We ran HSE on H_i near the SiO2/Si-strained Si0.75Ge0.25(110) interface (Si0.75Ge0.25, 8.5 Å from interface 2, bonding to Si: 2 at charge +1, 1 at charge -1) (remark: one site in one model; a metastable level; this method missed its lab check) and found that its +1/0 CTL relative to the Si0.75Ge0.25 VBM is 0.71 eV, its trap depth below the Si0.75Ge0.25 conduction band edge, +1/0 transition is 0.18 eV, its Fermi level above the amorphous SiO2 VBM at which charge states +1 and 0 have equal formation energy is 4.56 eV, its (+1/0) charge transition level below the CBM of amorphous SiO2 is 2.91 eV, its 0/-1 CTL relative to the Si0.75Ge0.25 VBM is 0.23 eV and its trap depth below the Si0.75Ge0.25 conduction band edge, 0/-1 transition is 0.66 eV.